Simulation summary

* aqueous-phase ligand exchange between [NbOF3(H2O)2] and HF yielding [NbF4(OH)(H2O)] + H2O: ωB97M-V/C-PCM//B3LYP-D4 with no outer waters (remark: not checked against measurements, and ωB97M-V/SMD's mean absolute error on binding constants is 8.1 log units) log10 of the equilibrium constant at 25 °C 2.3
* reaction [Hf(OH)4(H2O)2] + HCO3⁻ + H⁺ ⇌ [Hf(CO3)(OH)2(H2O)3] + H2O in aqueous solution, ligand, in any protonation state: carbonate: ωB97M-V/SMD//B3LYP-D4 with 12 explicit outer waters plus a DLPNO-CCSD(T) correction found without them (remark: not checked against measurements, and ωB97M-V/SMD's mean absolute error on binding constants is 1.8 log units) log10 of the equilibrium constant at 25 °C 12.0
* association equilibrium [WO4]²⁻ + C2H2O4 ⇄ [WO2(C2O4)(OH)2]²⁻ in aqueous medium, ligand, in any protonation state: oxalate: r2SCAN-D4/SMD//B3LYP-D4 with no outer waters (remark: not checked against measurements, and ωB97M-V/SMD's mean absolute error on binding constants is 8.1 log units) log10 of the equilibrium constant at 25 °C 15.9
* aqueous-phase ligand exchange between [CrOF4(H2O)] and HF yielding [CrF5(OH)] + H2O: PBE0-D3(BJ)/SMD//B3LYP-D4 with no outer waters (remark: not checked against measurements, and ωB97M-V/SMD's mean absolute error on binding constants is 8.1 log units) log10 of the equilibrium constant at 25 °C -35.8
* [Hf(OH)2(H2O)6]^2+ + NH3 <=> [Hf(NH3)(OH)2(H2O)5]^2+ + H2O (aqueous): ωB97M-V/C-PCM//B3LYP-D4 with no outer waters (remark: not checked against measurements, and ωB97M-V/SMD's mean absolute error on binding constants is 8.1 log units) log10 of the equilibrium constant at 25 °C 3.5
* the aqueous equilibrium [MoCl(OH)3(H2O)2] + Cl⁻ + H⁺ ⇌ [MoOCl2(H2O)3] + H2O: r2SCAN-D4/SMD//B3LYP-D4 with no outer waters and a literature proton hydration energy (remark: not checked against measurements, and ωB97M-V/SMD's mean absolute error on binding constants is 8.1 log units) log10 of the equilibrium constant at 25 °C 3.1
* aqueous-phase ligand substitution step [SiO2(OH)2]²⁻ + C6H6O ⇄ [SiO2(C6H5O)(OH)]²⁻ + H2O, ligand, in any protonation state: phenolate: DLPNO-CCSD(T)/CBS//B3LYP-D4 plus ωB97M-V/SMD solvation with no outer waters (remark: not checked against measurements, and ωB97M-V/SMD's mean absolute error on binding constants is 8.1 log units) log10 of the equilibrium constant at 25 °C -1.0
* aqueous-phase ligand substitution step [GeF2(OH)4]²⁻ + HF ⇄ [GeF3(OH)3]²⁻ + H2O: ωB97M-V/C-PCM//B3LYP-D4 with no outer waters (remark: not checked against measurements, and ωB97M-V/SMD's mean absolute error on binding constants is 8.1 log units) log10 of the equilibrium constant at 25 °C 11.5
* the aqueous equilibrium [Hf(O2)(OH)4(H2O)]²⁻ + H2O2 ⇌ [Hf(HO2)(O2)(OH)3(H2O)]²⁻ + H2O, ligand, in any protonation state: peroxide: PBE0-D3(BJ)/SMD//B3LYP-D4 with 12 explicit outer waters (remark: not checked against measurements, and ωB97M-V/SMD's mean absolute error on binding constants is 1.8 log units) log10 of the equilibrium constant at 25 °C 2.6
* proton-assisted ligand exchange of aqueous [TiOCl2(H2O)3] with Cl⁻ ([TiOCl2(H2O)3] + Cl⁻ + H⁺ ⇌ [TiCl3(OH)(H2O)2] + H2O): ωB97M-V/SMD//B3LYP-D4 with no outer waters and a literature proton hydration energy (remark: not checked against measurements, and ωB97M-V/SMD's mean absolute error on binding constants is 8.1 log units; a structure keeps a stray imaginary mode) log10 of the equilibrium constant at 25 °C 1.4, standard Gibbs energy of reaction at 25 °C -8.0 kJ/mol
* the aqueous equilibrium [Zr(OH)4(H2O)2] + NH3 ⇌ [Zr(NH3)(OH)4(H2O)] + H2O: ωB97M-V/SMD//B3LYP-D4 with no outer waters (remark: not checked against measurements, and ωB97M-V/SMD's mean absolute error on binding constants is 8.1 log units) log10 of the equilibrium constant at 25 °C 2.4, standard Gibbs energy of reaction at 25 °C -13.5 kJ/mol
* proton-assisted ligand exchange of aqueous [Mo(OH)4(H2O)2] with Cl⁻ ([Mo(OH)4(H2O)2] + Cl⁻ + H⁺ ⇌ [MoCl(OH)3(H2O)2] + H2O): PBE0-D3(BJ)/SMD//B3LYP-D4 with no outer waters and a literature proton hydration energy (remark: not checked against measurements, and ωB97M-V/SMD's mean absolute error on binding constants is 8.1 log units) log10 of the equilibrium constant at 25 °C 15.6